Simulation summary

With DFT-PBEsol, we obtain for the V$_{In}^{×}$ defect (site 1 of 2) in In$_3$AuZr$_4$ in No. 123 (32-atom simulation cell) a density of states within about 0.4 eV of the Fermi level of 0.742 states/eV per atom.
With HISS, we obtain for a neutral W-on-Al antisite in W5AlN6 in P3m1 (48-atom cell) a density of states within about 0.4 eV of the Fermi level of 0.397 states/eV per atom.
With DFT-PBEsol, we obtain for HgIn$_9$Ti$_4$ in No. 6 (middle one of the dopant pairs) (remark: doubtful: the average over energy may be far from the value at the Fermi level itself, and can even change the other way) a density of states within about 0.4 eV of the Fermi level of 0.714 states/eV per atom.
With optB88-vdW, we obtain for CaNiGa4 in Pmma a density of states within about 0.4 eV of the Fermi level of 0.317 states/eV per atom.
Calculations on ZrSi$_2$ (zirconium disilicide) in No. 63 with r2SCAN+SOC yield a density of states within about 0.4 eV of the Fermi level of 0.255 states/eV per atom.
With DFT-PBEsol, we obtain for Sn$_3$Al$_3$Zn$_6$Zr$_4$ in No. 69 a density of states within about 0.4 eV of the Fermi level of 0.299 states/eV per atom.
With DFT-PBEsol, we obtain for the V$_{As}^{×}$ defect in AlGaNAs in No. 17 (32-atom simulation cell) a density of states within about 0.4 eV of the Fermi level of 0.139 states/eV per atom.
With DFT-HSE06, we obtain for Ru$_3$Sr$_2$O$_8$ in No. 12 a density of states within about 0.4 eV of the Fermi level of 0.015 states/eV per atom and a largest spin moment on one atom of 1.394 μB.
Calculations on Zn$_2$Ir$_2$YLaCa$_2$ in No. 5 with DFT (LDA) yield a density of states within about 0.4 eV of the Fermi level of 0.644 states/eV per atom.
Calculations on La2Zn3Ag5 in C2 with PBEsol+D3 yield a density of states within about 0.4 eV of the Fermi level of 0.653 states/eV per atom.
Calculations on W substituting for Pd in MoSi2-type Ti2Pd in I4/mmm (11.1% W) with DFT-r2SCAN yield a density of states within about 0.4 eV of the Fermi level of 0.748 states/eV per atom.
Calculations on CoLa$_4$Mg in No. 216 with OFR2 yield a density of states within about 0.4 eV of the Fermi level of 1.151 states/eV per atom.
Calculations on the V$_{N}^{×}$ defect (6-fold site) in Zr$_4$N$_5$ in No. 12 (27-atom simulation cell) with DFT-HSE06 yield a density of states within about 0.4 eV of the Fermi level of 0.220 states/eV per atom.
With DFT-PBEsol, we obtain for the Vac$_{Ta}^{×}$ defect (site 1 of 3) in VNbTa$_4$N$_6$ in No. 174 (36-atom simulation cell) a density of states within about 0.4 eV of the Fermi level of 0.247 states/eV per atom.
With WC, we obtain for the Pt$_{Ni}$ defect (next to 12 Ni) in ZnNi$_7$ in No. 225 (sublattice concentration 1/28) a density of states within about 0.4 eV of the Fermi level of 1.288 states/eV per atom, a spin polarisation near the Fermi level of -43.77 % and a largest spin moment on one atom of 0.542 μB.
Calculations on a neutral Cu-on-Ir antisite (site 2 of 2) in Ti2Ir2CoCuAl2 in No. 115 (32-atom host supercell) with r2SCAN+rVV10 yield a density of states within about 0.4 eV of the Fermi level of 0.439 states/eV per atom, a spin polarisation near the Fermi level of 29.83 %, a net spin moment of the cell of 6.017 μB and a largest spin moment on one atom of 1.524 μB.